formula & space group & system & functional & calculated band gap [eV] & observed \\
\hline
Ga2InZnBa & Imm2 & (100) facet, 11.3 Å film & DFT (LDA) & 0.00 & - \\
bismuth niobate & I41/a & - & HSE12 & 4.50 & BiNbO4 (phase not stated): band gap = 3.5 eV \\